Task: estimate the r²SCAN+rVV10 result for BNH2 (space group Pmc21).
Answer: formation enthalpy -0.58 eV atom⁻¹

Task: estimate the r2SCAN result for IrAlSi (space group Cmce).
Answer: formation enthalpy -0.80 eV atom⁻¹

Task: estimate the r2SCAN result for Ti3BeB5 (space group Cmcm).
Answer: formation enthalpy -0.95 eV atom⁻¹

Task: estimate the HSE06 result for Ba4BiNSe (space group I4mm).
Answer: formation enthalpy -1.21 eV atom⁻¹

Q: What does r²SCAN+rVV10 give for Ba12Rh5Ag (space group C2/m)?
A: The formation enthalpy is -0.16 eV atom⁻¹.

Q: What does r²SCAN+U give for FeTi6SbO16 (space group Pmmm)?
A: The formation enthalpy is -2.89 eV atom⁻¹.

Task: estimate the r2SCAN result for Y4Ga2O9 (space group P21/c).
Answer: formation enthalpy -3.28 eV atom⁻¹

Q: What does LDA give for LiCaZn12 (space group Fm-3c)?
A: The formation enthalpy is -0.22 eV atom⁻¹.

Q: What does r2SCAN give for cubic perovskite BaThO3?
A: The formation enthalpy is -3.53 eV atom⁻¹.

Task: estimate the LDA result for Li4Bi3 (space group Immm).
Answer: formation enthalpy -0.45 eV atom⁻¹

Q: What does PBEsol give for YScSe3 (space group Pnma)?
A: The formation enthalpy is -1.81 eV atom⁻¹.

Task: estimate the r2SCAN result for Sc6SbS4 (space group Cmcm).
Answer: formation enthalpy -1.77 eV atom⁻¹

Task: estimate the r2SCAN result for CaScHf4Pt4Cu2Sn5Sb (space group P3m1).
Answer: formation enthalpy -0.93 eV atom⁻¹

Task: estimate the r²SCAN+rVV10 result for BaPd3Hf4O12 (space group Im-3).
Answer: formation enthalpy -2.74 eV atom⁻¹

Task: estimate the r2SCAN result for KFeS2 (space group Pbca).
Answer: formation enthalpy -1.00 eV atom⁻¹

Task: estimate the r2SCAN result for CsZnBi2 (space group I4/mmm).
Answer: formation enthalpy -0.25 eV atom⁻¹

Task: estimate the r2SCAN result for Y4GaN3 (space group P63/mmc).
Answer: formation enthalpy -1.58 eV atom⁻¹

Q: What does r2SCAN give for Sr3MoO6 (space group P21/c)?
A: The formation enthalpy is -2.87 eV atom⁻¹.

Task: estimate the r2SCAN result for MgAg4 (space group I4/m).
Answer: formation enthalpy -0.10 eV atom⁻¹

Q: What does r2SCAN give for Be7B3 (space group Im-3m)?
A: The formation enthalpy is 0.15 eV atom⁻¹.

Task: estimate the r²SCAN+rVV10 result for Sr4HfSb4 (space group P-43n).
Answer: formation enthalpy -1.11 eV atom⁻¹

Task: estimate the r2SCAN result for ordered Cd0.75Zn0.25Se (space group P-43m).
Answer: formation enthalpy -0.78 eV atom⁻¹

Q: What does HSE06 give for AgZn2AlSe4 (space group I-42m)?
A: The formation enthalpy is -0.81 eV atom⁻¹.

Q: What does r2SCAN give for Y4CN (space group Imma)?
A: The formation enthalpy is -0.82 eV atom⁻¹.